- orthorhombic Co$_{3}$NiSi$_{8}$ (Pmmm, orthorhombic): WC density of states within about 0.4 eV of the Fermi level 0.272 states/eV per atom
- AgTaS3 (Cmcm), neutral Ta-on-Ag antisite, 30-atom cell: DFT (PBEsol) density of states within about 0.4 eV of the Fermi level 0.264 states/eV per atom